{"compound": "rhombohedral Pd₂CuSn₄", "space_group": "R3̄m", "system": "(0001) surface, film thickness 9.0 Å", "method": "HSEsol", "vacuum work function [eV]": 4.23}
{"compound": "orthorhombic Cu₂InSn", "space_group": "Pmmn", "system": "(100) surface, film thickness 4.1 Å", "method": "HSE06", "vacuum work function [eV]": 4.37}
{"compound": "MgAl2B6", "system": "(10-10) film, about 14 Å thick ({11-20} on the underlying hexagonal axes), with In for the outermost Al", "method": "SG4", "vacuum work function [eV]": 4.02}
{"compound": "ThCr2Si2-type SrCo₂Si₂", "system": "(100) surface, film thickness 3.9 Å", "method": "HSE06", "vacuum work function [eV]": 3.41}
{"compound": "tetragonal HfTi₂Ga₂", "space_group": "P4/mbm", "system": "(100) surface, film thickness 7.2 Å", "method": "PBEsol", "vacuum work function [eV]": 4.01}
{"compound": "cubic Mn₃Ir", "space_group": "Pm3̄m", "system": "(111) surface, film thickness 4.1 Å", "method": "rev-vdW-DF2", "vacuum work function [eV]": 5.31}
{"compound": "hexagonal Mg₃Y₃Zn₂Al", "space_group": "P6̄2m", "system": "(101̄0) surface, film thickness 6.6 Å", "method": "r2SCAN+SOC", "vacuum work function [eV]": 3.16}
{"compound": "Sc5PS4", "space_group": "Immm", "system": "(010) surface, 10.3 Å film", "method": "optB88-vdW", "vacuum work function [eV]": 2.88}
{"compound": "tetragonal IrPd₃", "space_group": "I4/mmm", "system": "(100) surface, film thickness 5.8 Å", "method": "r2SCAN+SOC", "vacuum work function [eV]": 5.12}
{"compound": "LuCd", "system": "thin film exposing the (110) face, film thickness ~13 Å", "method": "r2SCAN", "vacuum work function [eV]": 3.91}
{"compound": "hexagonal Ni₃GaTe₂", "space_group": "P6₃/mmc", "system": "2D form, layer number N = 1", "method": "rVV10", "vacuum work function [eV]": 4.39}
{"compound": "AgSeO₃", "system": "neutral selenium on the silver site (Se_Ag) in a sheet, 20-atom simulation cell", "method": "HSE06", "remark": "doubtful", "vacuum work function [eV]": 5.97}
{"compound": "Zr3PtPd2Zn3", "space_group": "P-62m", "system": "(10-10) surface, 12.3 Å film", "method": "LDA", "vacuum work function [eV]": 3.68}
{"compound": "tetragonal ZrMnPt₂", "space_group": "I4̄m2", "system": "(100) surface, film thickness 3.9 Å", "method": "HSE06", "vacuum work function [eV]": 3.07}
{"compound": "cubic CuAlGe", "space_group": "F4̄3m", "system": "(110) surface, film thickness 10.1 Å", "method": "LDA", "vacuum work function [eV]": 4.79}
{"compound": "tetragonal Rh₂ZnIn₂", "space_group": "P4/mbm", "system": "(100) surface, film thickness 9.8 Å", "method": "r2SCAN", "vacuum work function [eV]": 4.27}
{"compound": "trigonal ordered Hf₀.₅Ti₀.₅As₀.₅P₀.₅", "space_group": "P3̄m1", "system": "(112̄0) surface, film thickness 5.4 Å", "method": "HSE06", "vacuum work function [eV]": 4.15}
{"compound": "tetragonal YB₄", "space_group": "P4/mbm", "system": "(101) surface, film thickness 5.2 Å", "method": "PBEsol", "vacuum work function [eV]": 4.12, "lab value": "YB4 (phase not stated): work function = 3.45 eV (1890 K, effective work function, approximate, thermionic emission)"}
{"compound": "SrPuO4", "space_group": "R-3m", "system": "(11-20) surface, 5.8 Å film", "method": "LDA+U", "remark": "doubtful", "vacuum work function [eV]": 5.38}
{"compound": "HfPdZn4", "space_group": "P4/mmm", "system": "(110) surface, 10.6 Å film", "method": "PBEsol", "vacuum work function [eV]": 4.38}
{"compound": "tetragonal ordered In₀.₅Al₀.₅S", "space_group": "I4/mcm", "system": "(100) surface, film thickness 11.7 Å", "method": "SCAN+rVV10", "vacuum work function [eV]": 5.29}
{"compound": "tetragonal TiW₂", "space_group": "I4/mmm", "system": "(001) surface, film thickness 19.0 Å", "method": "r2SCAN+SOC", "vacuum work function [eV]": 4.04}
{"compound": "monoclinic Pb₄SnSSe₄", "space_group": "C2/m", "system": "(010) surface, film thickness 6.4 Å", "method": "revTPSS", "vacuum work function [eV]": 3.89}
{"compound": "tetragonal Ta₈Sn", "space_group": "I4/mmm", "system": "(100) surface, film thickness 4.9 Å", "method": "PBEsol", "vacuum work function [eV]": 3.74}
{"compound": "monoclinic Ni₂Cu", "space_group": "C2/c", "system": "(100) surface, film thickness 9.5 Å", "method": "r2SCAN", "remark": "doubtful", "vacuum work function [eV]": 4.34}
{"compound": "K₂CuO₂", "system": "thin film exposing the (110) face, around 11 Å in thickness, indices relative to the ordered structure's axes, outermost Cu exchanged for Ni", "method": "PBEsol", "vacuum work function [eV]": 3.93}
{"compound": "Ni2Si", "space_group": "P4/nmm", "system": "(100) surface, 5.1 Å film", "method": "HSE03", "vacuum work function [eV]": 4.65, "lab value": "Ni2Si (Pnma): work function = 4.79 eV (polycrystal)"}
{"compound": "tetragonal Sr₆Sb₃O₂", "space_group": "I4/mmm", "system": "(101) surface, film thickness 9.7 Å", "method": "r2SCAN", "vacuum work function [eV]": 3.12}
{"compound": "tetragonal Ti₅Rh₄Pd", "space_group": "P4/mmm", "system": "(110) surface, film thickness 8.2 Å", "method": "HSE06", "vacuum work function [eV]": 4.27}
{"compound": "rhombohedral ordered InTe₀.₄Se₀.₂S₀.₄", "space_group": "R3̄m", "system": "(112̄0) surface, film thickness 6.2 Å", "method": "rev-vdW-DF2", "vacuum work function [eV]": 4.73}
{"compound": "orthorhombic Y₃Pt₂Si₃", "space_group": "Cmcm", "system": "(010) surface, film thickness 10.3 Å", "method": "HSE06", "vacuum work function [eV]": 3.25}
{"compound": "rhombohedral Bi₂SbTe", "space_group": "R3̄m", "system": "(112̄0) surface, film thickness 6.9 Å", "method": "PBEsol", "vacuum work function [eV]": 4.46}